According to DFT (r2SCAN), S at the coincidence-site interface joining Mo(110) to TiN(001) (optimal segregation site, A = 0.84 nm² per solute, coincidence lattice of 12:10 surface meshes, azimuthal rotation 26.2°, TiN strained by -1.9% and -4.1%) (remark: an idealized interface, with no sites tried inside the TiN) has a minimum S-Mo distance from the solute of 2.37 angstrom, a minimum S-Ti distance from the solute of 2.52 angstrom, a S solute charge from Bader analysis of -1.42 e and a S solute Voronoi volume of 12.2 Å³.
According to DFT (r2SCAN), S at the coincidence interface of Mo(110) with β-Si3N4(0001) (most stable site, one solute atom per 1.05 nm², matched at 15:2 surface cells, rotated by 19.5°, Si3N4 strained by 3.6% and 1.5%) (remark: an idealized interface, with no sites tried inside the Si3N4) has a minimum S-Mo distance from the solute of 2.43 angstrom, a minimum S-N distance from the solute of 3.20 angstrom, a S solute charge from Bader analysis of -0.99 e and a S solute Voronoi volume of 17.2 Å³.
According to DFT (r2SCAN), S at the Mo(110)/Si-terminated 3C-SiC(111) coincidence interface (optimal segregation site, A = 0.84 nm² per solute, coincidence lattice of 6:5 surface meshes, azimuthal rotation 19.5°, SiC strained by 2.3% and 0.2%) (remark: an idealized interface, with no sites tried inside the SiC) has a minimum S-Mo distance from the solute of 2.32 angstrom, a minimum S-Si distance from the solute of 2.85 angstrom, a minimum S-C distance from the solute of 3.10 angstrom, a S solute charge from Bader analysis of -0.98 e and a S solute Voronoi volume of 16.2 Å³.
According to DFT (r2SCAN), sulfur at the Σ19 (116)[1-10] symmetric tilt boundary of body-centered cubic Mo (most favorable segregation site, 1 solute per 0.61 nm²) has a minimum S-Mo distance from the solute of 2.40 angstrom, a S solute charge from Bader analysis of -1.15 e and a S solute Voronoi volume of 15.0 Å³.